Calculated properties

With MACE-MPA-0 (machine-learned potential), we obtain for ScAlIn2O6 (space group Cm, No. 8) (remark: doubtful: the cell and its end members may not have kept one structure) a mixing enthalpy with respect to Cm ScAl3O6 and Cm ScIn3O6 of 51.79 meV per atom.